Computed values

## Zr2IrCu (space group Pmc21)
DFT (r2SCAN) results
average volume per atom: 18.1 Å³/atom

## Ga2CuY3 (space group #62)
DFT (r2SCAN) results
average volume per atom: 23.3 Å³/atom

## CmCoH6 (space group R-3m)
DFT (r2SCAN) results
average volume per atom: 7.7 Å³/atom

## Hg5N4 (space group C2/m)
r2SCAN+rVV10 results
average volume per atom: 27.6 Å³/atom